Computed values

Compound	System	Theory	Hirshfeld group charge of each NH [e]	Hirshfeld spin population of each NH fragment
gaseous N2H2⁺	doublet, cation of: diazene	ωB97X-D3(BJ)	0.50	0.50